DFT results

formula; symmetry; case; observed; method; remark; result
ordered MgSe₀.₅Te₀.₅; P3m1, No. 156; pressure: 4.5 GPa; -; r2SCAN; -; "lowest optical phonon at the zone centre (negative if imaginary) 42.53 cm⁻¹; mean lattice thermal conductivity at 300 K 6.966 W/(m K); lattice thermal conductivity across the c axis at 300 K 7.256 W/(m K); lattice thermal conductivity along the c axis at 300 K 6.387 W/(m K); mean lattice thermal conductivity at 300 K with a single isotope of each element 7.215 W/(m K)"
Nb6Pt3CuNi2; C2/m; at 20 GPa; -; PBEsol; -; lowest optical phonon at the zone centre (negative if imaginary) 98.70 cm⁻¹
wurtzite ZnO; -; +1.6% biaxial strain parallel to (112̄0), zero out-of-plane strain; -; PBEsol; -; lowest optical phonon at the zone centre (negative if imaginary) 90.84 cm⁻¹
AlBN₂; P4̄m2, No. 115; pressure: 5 GPa; -; HSE06+BSE; -; refractive index at 589 nm with excitons 2.247
Rh; P6₃/mmc, No. 194; +2% biaxial strain parallel to (0001), zero out-of-plane strain; -; HSE06; -; "density of states within about 0.2 eV of the Fermi level 1.155 states/eV per atom; mean Fermi velocity 4.508 10⁵ m/s"
CoMo₂P; Amm2, No. 38; -; -; r2SCAN; -; volume 13 Å³ per atom
Cu₂Au₃Zr₃; P6̄2m, No. 189; -; -; BLYP; doubtful: it includes the strain energy of another functional's geometry; energy of formation -0.3 eV per atom
SnScTe₃; P3̄1m, No. 162; -; -; PET-OMat-S+D3(BJ) (machine-learned potential); without LO-TO splitting; top optical phonon 230 cm⁻¹
ordered Mo₁.₅W₀.₅N; Pmm2, No. 25; under uniaxial strain of +2% in the [001] direction, other dimensions fixed; -; r2SCAN; -; "density of states within about 0.2 eV of the Fermi level 0.368 states/eV per atom; energy relative to the unstrained cell 8.462 meV/atom; uniaxial stress, positive in tension 11.06 GPa"
Si₃C; P3̄m1, No. 164; +3% uniaxial deformation along [112̄0]; -; CHGNet 0.3.0 (machine-learned potential); doubtful: it relaxed to a cell whose proportions differ from the given one's by over 8%; "energy relative to the unstrained cell 4.520 meV/atom; uniaxial stress, positive in tension 3.871 GPa"
AgPtZn₂; P4/mmm, No. 123; -; -; PBEsol; without LO-TO splitting; top optical phonon 209 cm⁻¹
Rb3TeF; Pm-3m; -; -; r²SCAN0; -; calculated band gap 4.0 eV
ordered Hg₀.₅Zn₀.₅S₀.₈₇₅Se₀.₁₂₅; P3m1, No. 156; -; -; PBEsol; -; "shear modulus (Hill average) 21.07 GPa; Young's modulus (Hill average) 57.02 GPa; elastic constant C11 88.51 GPa; elastic constant C12 49.44 GPa; elastic constant C13 47.10 GPa; elastic constant C33 123.4 GPa"
RhGeO₄; Cmmm, No. 65; under uniaxial strain of +2% in the [010] direction, other dimensions fixed; -; r2SCAN; without LO-TO splitting; top optical phonon 777 cm⁻¹
AlGaTe₃; Cmc2₁, No. 36; -; -; vdW-DF2; -; volume 33 Å³ per atom
TiZr₂S₃H₃Br₃; Cm, No. 8; -; -; r²SCAN+D3(BJ); -; mean electron mass 1.42 electron masses
InV₃; P4/mmm, No. 123; -; InV3 (phase not stated): band gap 0 eV (a metal, no gap); LDA; -; calculated band gap 0.0 eV
In₃Zn₂; P3̄m1, No. 164; -; -; PBEsol; -; volume 22 Å³ per atom
Al₂Ir₃Mn; P3̄m1, No. 164; -; -; HSE06; -; volume 14 Å³ per atom
SnHfS₃Te; P3m1, No. 156; -; -; r²SCAN+rVV10; without LO-TO splitting; top optical phonon 319 cm⁻¹
Co₂TaTiGe₂; P4mm, No. 99; lattice parameters set to TiTaV₂Ge₂ values; -; PBEsol; -; "density of states within about 0.2 eV of the Fermi level 0.832 states/eV per atom; spin polarisation near the Fermi level -18.71 %; largest spin moment on one atom 0.187 μB"
Mg4PbSiO8; P3m1; -; -; r2SCAN; -; mean electron mass 0.49 electron masses
Bi₂Ti₃; R3̄m, No. 166; -; -; r²SCAN+rVV10; -; energy of formation -0.3 eV per atom
B₃N₂P; Imm2, No. 44; +3.6% (100) biaxial strain; -; SOGGA11; -; volume 8 Å³ per atom